r²SCAN+rVV10 run on HfV2S4Se2 (space group P-3m1), on the lattice of TiV2S4Se2 finished: magnetic moment = 0.23 μB per atom
OFR2 run on Li3RhO4 (space group Cmmm, No. 65) (remark: not the ground state) finished: magnetic moment = 0.25 μB per atom
r²SCAN run on CoFePt2 (space group I-4m2) (remark: not the ground state) finished: magnetic moment = 0.33 μB per atom
r²SCAN+rVV10 run on CoBi2O6 (space group P-31m), +1.6% uniaxial strain along [0001] finished: magnetic moment = 0.34 μB per atom
r²SCAN run on CuNiGe3O8 (space group Cm, No. 8) finished: magnetic moment = 0.23 μB per atom
r²SCAN run on BaEu4Li (space group P4/mmm, No. 123) finished: magnetic moment = 5.33 μB per atom
PBEsol+SOC run on Mg2Ti3Ag (space group P4/mmm) finished: magnetic moment = 0.23 μB per atom
PBEsol run on MnPt3Ga2 (space group P-3m1, No. 164) (remark: not the ground state) finished: magnetic moment = 0.64 μB per atom